{"formula": "Si(111) terminated with one H per outermost Si atom", "case": "etch step Cl(g) → Cl (on the site's own Si), with the surface's Si-Si (the named bond) parted (the first reaction of Cl• near the Si-Si back bond of (*Si)2SiCl2; once the site has reacted with 1 HCl), 1.15 nm² cell", "xc": "RPBE//r2SCAN+rVV10", "remark": "r2SCAN+rVV10 missed its lab check on barriers; a barrierless path may exist; another bond may react more easily; its electronic state is in doubt; semilocal DFT tends to lower or remove radicals' barriers; the etchant has already bound at the start; the path was followed in a higher electronic state; the saddle covers only part of the step; the saddle may be that of another motion", "reverse activation barrier, E_a,rev [eV]": 0.66}
{"formula": "amorphous Al2O3 with an unpassivated surface", "case": "top Al atom (originally bonded to 3 O) carrying 1 CH3COO (the surface has 1 H on its O atoms), 1.11 nm² cell", "xc": "r2SCAN+rVV10", "remark": "one patch of a glass that a learned potential made", "QTAIM charge of the Al atom [e]": 2.58, "sum of the Bader charges of the ligands [e]": -0.88, "displacement of the Al atom toward the vacuum [Å]": 0.14, "shortest bond length between the Al atom and the surface [Å]": 1.71, "number of bonds anchoring the aluminum atom to the surface that remain": 3}
{"formula": "L12 scandium trialuminide", "case": "Ag on the Al site (Ag_Al)", "xc": "RPBE", "remark": "not checked against measurements", "relaxation volume [Å3]": 2.8, "minimum dE_f/dε over defect orientations for biaxial tensile strain in the (001) plane [meV/%]": -36, "largest (most positive or least negative) strain derivative of the formation energy among defect orientations, (001) biaxial tension [meV/%]": -16, "minimum ∂E_form/∂ε over orientations, uniaxial tension along [100] with lateral relaxation [meV/%]": -15, "strain derivative of the defect formation energy for uniaxial stress along [100] (tensile strain positive), maximum over defect orientations [meV/%]": 2}
{"formula": "VOCl2···SiH3Cl product complex formed by gas-phase abstraction from VOCl3 by SiH3", "case": "doublet", "xc": "ωB97X-D3(BJ)", "ΔS(298 K, 1 bar) relative to separated reactants [J/(mol K)]": -130.1, "overall charge on the first reactant's atoms by Hirshfeld (stockholder) partitioning [e]": -0.24, "sum of atomic spin populations over the first reactant": 0.99}
{"formula": "an adlayer of SiF on Ni/Si-terminated NiSi(010) (axes b < a < c)", "case": "1.16 nm² cell", "xc": "r2SCAN+rVV10//rev-vdW-DF2", "remark": "not checked against measurements; lies above a mixture of thinner and denser layers in rev-vdW-DF2", "adlayer energy of formation normalized per adsorbate, 3.5 adsorbates per nm², reference gases HF, SiH4 and H2 [eV]": -2.23}
{"formula": "fluorinated monoclinic ZrO2(001) surface with 7.5 bridging F atoms per nm²", "case": "surface O atom (bonded to 2 Zr; 0.2 Å below the surface's top heavy atom; one of 4 alike)", "xc": "PBEsol ΔSCF on r2SCAN+rVV10 geometries", "remark": "its lab check passed, but had no case like this", "O 1s photoelectron peak position on a vacuum-referenced binding-energy scale calibrated with one experimental line [eV]": 535.72, "O 1s binding energy shift relative to the substrate peak [eV]": -0.50}
{"formula": "dissociative electron attachment to gas-phase ZrCl3(OCH2CF3) yielding Cl⁻ and ZrCl2(OCH2CF3)", "xc": "PBE0-D3(BJ)//ωB97X-D3(BJ)", "remark": "not checked against measurements", "reaction threshold energy from thermochemistry at 0 K [eV]": 1.41}
{"formula": "Ir(111) with one fcc-bound O atom per four top-layer Ir atoms (2×2 periodicity)", "case": "Cl atom (in Cl2Si; bonded to Si) of reacted Si2Cl6 (split into Cl2Si (on Ir and O), Cl3OSi (with O from the slab, on Ir) and Cl (on Ir)), coverage 0.98 per nm²", "xc": "r2SCAN+rVV10", "remark": "other products may be lower", "Cl-Si bond distance [Å]": 2.04, "z coordinate relative to the highest non-hydrogen atom of the slab without adsorbate [Å]": 2.5}
{"formula": "GaF3(01-12) at its fivefold site", "case": "reaction Ga(NMe2)* + F* + HNMe2(g) → Ga(NMe2)2* + HF(g) at a top Ga atom (originally bonded to 5 F), 2.01 nm² cell", "xc": "rev-vdW-DF2//r2SCAN+rVV10", "remark": "not checked against measurements; a state may be metastable; a structure isn't fully relaxed; its electronic state is in doubt", "ΔE_uptake of the ligand [eV]": -0.75}
{"formula": "amorphous Ga-Zn oxide (Ga:Zn = 1:5)", "case": "O atom (bonded to 4 Zn; 3.00 Å from the defect) at an O vacancy holding one H (charge -1; as H on metal; the missing O was bonded to 1 Ga and 2 Zn; nearest metals Zn at 1.8 Å, Zn at 2.1 Å, Zn at 2.7 Å, Zn at 2.7 Å and Ga at 2.9 Å)", "xc": "LAK on r2SCAN geometries", "remark": "such values missed their lab check; a learned potential made the glass; metals trap two of the electrons, and in HSE06 such forms are almost never as stable as charge +1", "nuclear quadrupole coupling constant C_Q of ¹⁷O [MHz]": 1.18}
{"formula": "non-polar Pbcn phase of HfO2 with 6.25% of the cations replaced by Er and 1.56% of the O sites vacant for charge compensation", "case": "stress-free, one quasi-random Hf30Er2O63 cell", "xc": "HSE06 on r2SCAN+rVV10 geometries", "remark": "not checked against measurements; 4f levels left out", "calculated electronic band gap (counting any defect levels) [eV]": 5.00}
{"formula": "one Co atom on free-standing monolayer h-BN with a 21.8° tilt boundary of pentagons and heptagons, with N-N bonds", "xc": "RPBE on r2SCAN+rVV10 geometries", "remark": "the same calculation in r2SCAN+rVV10 missed its lab check; the highest hop lies on one face, not in the crossing", "transition-state energy for penetration relative to the free atom [eV]": 1.00, "energy at the top of the pass-through path measured from the adatom state on the pristine monolayer [eV]": 1.00}